ωB97M-V//r2SCAN+rVV10 gives MgCp2 adsorbed on amorphous SiO2 with 4.1 OH per nm² (coverage 0.69 per nm², intact) (remark: the same calculation in r2SCAN+rVV10 missed its lab check; partly dissociated, with a bond stretched by over 18%; one small patch, and a learned potential made the glass; the surface is metastable, as it has a lower form) an energy of adsorption, negative when adsorption is favorable of -0.90 eV.
RPBE-D3//r2SCAN+rVV10 gives H2O adsorbed on AlN(10-10) with one NH2 on each top Al and one H on each top N (coverage 1.08 per nm², intact) (remark: not checked against measurements) an energy of adsorption, negative when adsorption is favorable of -0.54 eV.
optB88-vdW//rev-vdW-DF2 gives cyclic surface species [CH2CH2CH2CH2CH2] on the Si termination of NbSi2(10-12) (remark: the same calculation in rev-vdW-DF2 missed its lab check) an E_ad (negative = bound) of -0.53 eV and a formation energy relative to CH4(g) and H2(g) of 2.95 eV.
RPA+rSE@PBEsol//r2SCAN+rVV10 gives HfCl4 adsorbed on β-Si3N4(0001) with 6.0 NH2 and 6.0 NH per nm² (coverage 0.67 per nm², intact) (remark: not checked against measurements) an energy of adsorption, negative when adsorption is favorable of -1.37 eV.